Within HSEsol, Sc2Te2Se (space group I-4m2) is found to have a calculated E_gap of 0.0 eV.